Simulation summary

## Ag$_{5}$Al$_{2}$ intermetallic (No. 71)
r2SCAN results
plasma energy: 6.76 eV
r.m.s. Fermi speed: 10.2 ×10⁵ m/s
bulk resistivity × electron mean free path: 11.9 ×10⁻¹⁶ Ω m²
smallest principal plasma frequency: 6.33 eV
highest plasma frequency ω$_{p}$ in any direction: 7.48 eV
product of resistivity and electron mean free path along the most favourable axis: 10.4 ×10⁻¹⁶ Ω m²

## titanium aluminum nitride (Ti$_{6}$Al$_{2}$N) (No. 139)
r2SCAN results
plasma energy: 1.92 eV
r.m.s. Fermi speed: 1.56 ×10⁵ m/s
bulk resistivity × electron mean free path: 22.7 ×10⁻¹⁶ Ω m²
smallest principal plasma frequency: 1.73 eV
highest plasma frequency ω$_{p}$ in any direction: 2.01 eV
product of resistivity and electron mean free path along the most favourable axis: 20.9 ×10⁻¹⁶ Ω m²